DFT results

[r²SCAN ΔSCF] amorphous InGaZnO4 of low density (5.53 g/cm³), O atom (of a hydroxyl; neighbours Zn at 1.96 Å (which has 5 O), Zn at 2.11 Å (5 O), In at 2.26 Å (5 O); H at 0.974 Å; 0.97 Å from the defect) at interstitial H (charge +1; as a hydroxyl; nearest metals Zn at 2.3 Å, Zn at 2.4 Å, In at 2.5 Å, Ga at 2.7 Å and Ga at 3.4 Å) (remark: a learned potential made the glass; without the cell's charged background, about 0.2 eV higher per unit of positive charge): ΔEB(O 1s) with respect to the pristine-film O average = 1.62 eV
[PBEsol ΔSCF on r²SCAN+rVV10 geometries] clean CoSi2(111) surface with Si–Co–Si trilayer termination, O atom (bonded to C, and to Si and Co of the surface) of intact adsorbed HCHO, coverage 0.91 per nm² (remark: not checked against measurements): O 1s core-level shift (CLS) from O bound to C in gas-phase HCHO after conversion to the vacuum scale by adding the adsorbate-free surface's work function = -2.74 eV
[HSE06 ΔSCF on r²SCAN+rVV10 geometries] 2×1-reconstructed Si(100) slab with both atoms of every dimer singly Cl-terminated, O atom (in CH2O2; bonded to H and C) of reacted HCOOH (inserted into a surface Si-Si bond), coverage 0.85 per nm² (remark: not checked against measurements; other products may be lower): ΔEB(O 1s) referenced to gas-phase HCOOH (O bonded to H and C) = -2.23 eV
[HSE06 ΔSCF on r²SCAN geometries] 4H-SiC (P63mc), B on C's site next to O on C's site, 4H polytype, charge +1, on the C site with 4 Si at 1.89 Å and the C site with 4 Si at 1.88 to 1.90 Å, atom: O with 4 Si at 1.89 to 2.33 Å, part of the defect (remark: such values missed their lab check): O 1s core-level binding energy shift relative to substitutional O on the C site in charge state +2 = -0.60 eV
[LAK ΔSCF on r²SCAN geometries] amorphous In-Ga-Zn oxide (In:Ga:Zn = 3:1:1), O atom (of a hydroxyl; neighbours Ga at 2.04 Å (which has 5 O), In at 2.28 Å (5 O), In at 2.34 Å (6 O); H at 0.979 Å; 0.98 Å from the defect) at interstitial H (charge +1; as a hydroxyl; nearest metals Ga at 2.5 Å, Zn at 2.6 Å, In at 2.7 Å, In at 2.9 Å and In at 3.1 Å) (remark: a learned potential made the glass; without the cell's charged background, about 0.2 eV higher per unit of positive charge): ΔEB(O 1s) with respect to the pristine-film O average = 2.16 eV
[HSE06 ΔSCF on r²SCAN geometries] non-crystalline In–Ga–Zn oxide with [In]:[Ga]:[Zn] = 1:1:2, O atom (of a hydroxyl; neighbours Zn at 1.98 Å (which has 5 O), Zn at 2.05 Å (4 O), In at 2.33 Å (6 O); H at 1.002 Å; 1.0 Å from the defect) at interstitial H (charge +1; as a hydroxyl; nearest metals Zn at 2.2 Å, Zn at 2.4 Å, Zn at 2.5 Å, Ga at 2.5 Å and In at 2.7 Å) (remark: a learned potential made the glass; without the cell's charged background, about 0.2 eV higher per unit of positive charge): ΔEB(O 1s) with respect to the pristine-film O average = 1.38 eV
[r²SCAN ΔSCF] non-crystalline In–Ga–Zn oxide with [In]:[Ga]:[Zn] = 4:2:3, O atom (neighbours Ga at 1.82 Å (which has 4 O), Zn at 1.95 Å (4 O), In at 2.23 Å (5 O)), defect-free, quenched sample 2 (remark: not checked against measurements; a learned potential made the glass): ΔEB(O 1s) with respect to the pristine-film O average = -0.02 eV
[LAK ΔSCF on r²SCAN geometries] amorphous InGaO_x (In/Ga = 2/1), O atom (neighbours Ga at 2.00 Å (which has 5 O), In at 2.09 Å (5 O), In at 2.16 Å (6 O), In at 2.44 Å (7 O)), defect-free, quenched sample 2 (remark: not checked against measurements; a learned potential made the glass): ΔEB(O 1s) with respect to the pristine-film O average = -0.49 eV
[r²SCAN ΔSCF] amorphous Ga-Zn oxide (Ga:Zn = 1:5), O atom (neighbours Zn at 1.92 Å (which has 4 O), Zn at 1.97 Å (4 O), Ga at 1.99 Å (5 O), Zn at 2.08 Å (4 O)), defect-free, quenched sample 1 (remark: not checked against measurements; a learned potential made the glass): ΔEB(O 1s) with respect to the pristine-film O average = -0.16 eV
[HSE06 ΔSCF on r²SCAN geometries] non-crystalline In–Ga–Zn oxide with [In]:[Ga]:[Zn] = 3:1:2, O atom (neighbours In at 2.10 Å (which has 5 O), In at 2.18 Å (6 O), In at 2.25 Å (5 O), In at 2.32 Å (5 O); 1.45 Å from the defect) at an O vacancy holding one H (charge -1; as H on metal; the missing O was bonded to 3 In and 1 Zn; nearest metals Zn at 1.7 Å, In at 2.1 Å, In at 2.4 Å, In at 2.5 Å and In at 3.5 Å) (remark: not checked against measurements; a learned potential made the glass; it may ionize in a larger cell; metals trap two of the electrons, and in HSE06 such forms are almost never as stable as charge +1; without the cell's charged background, about 0.2 eV higher per unit of positive charge): ΔEB(O 1s) with respect to the pristine-film O average = -0.52 eV
[PBEsol ΔSCF on HSE06 geometries] Al2O3 on the cation-terminated (001) face of In0.5Ga0.5As, O atom (bonded to 4 Al at 1.81 to 1.99 Å; 3.9 Å from the defect's centre; 3.2 Å into the amorphous Al2O3 from the interface) at an O vacancy (charge +2; 5.8 Å into the amorphous Al2O3 from the interface) in a stack (remark: atoms' shifts narrowly missed their lab check; one small model of the interface; the alloy is an ordered stand-in; atoms move off their sites): O 1s CLS vs. the same atom with the defect absent = 1.34 eV, O 1s chemical shift due to initial-state effects, relative to the same atom in the defect-free system = 1.37 eV, final-state term of ΔEB(O 1s) relative to the same atom in the defect-free model = -0.03 eV
[r²SCAN ΔSCF] monoclinic HfO2 (P21/c), Te_O, charge 0, on the O site with 3 Hf at 2.04 to 2.14 Å, atom: O with 3 Hf at 2.03 to 2.38 Å, 2.8 Å from the defect (remark: such values missed their lab check): oxygen 1s core-electron binding energy minus its value at the same site in the defect-free lattice = -0.57 eV, O 1s binding energy minus its site-averaged value in the defect-free lattice = -0.82 eV, initial-state contribution to the O 1s core-level shift relative to the same site in the perfect crystal = -0.31 eV, final-state term of the O 1s CLS (referenced to the equivalent site in the defect-free bulk) = -0.26 eV